DFT results

Compound & Symmetry & System & Theory & Result & measured \\
\hline
double perovskite tricalcium tellurate & - & - & DD-RSH-CAM & theoretical electronic band gap from the dielectric-dependent range-separated hybrid DD-RSH-CAM 7.62 eV & - \\
Rh₄FeSi₂ & Pnma, No. 62 & (102) surface & r2SCAN meta-GGA & surface energy per unit area 2.16 J/m² & - \\
scandium sesquiselenide & Fddd, No. 70 & - & r2SCAN meta-GGA & calculated density 4.48 g/cm^3; ΔE vs. competing phases -100 meV per atom; E_coh 5.10 eV/atom & density 4.55 g/cm³ (Sc2S3 type, orthorhombic, 298 K), cohesive energy 4.91 eV per atom (heats of formation) \\
VAgCs₂S₄ & Fddd, No. 70 & - & r2SCAN meta-GGA & formation energy -1.17 eV/atom & - \\